Calculated properties

Crystal; Case; Theory; Remark; Equilibrium charge state for EF = E_VBM of 4H-SiC [e]; Most stable charge state when EF lies at the CBM of 4H-SiC [e]
Si on C's site near the interface of SiO2 on 4H-SiC(1-100); 5.6 Å into the 4H-SiC from interface 2, at a site bonded to 4 Si; HISS; "one site in one model; shallow levels aren't counted"; 1; 0.00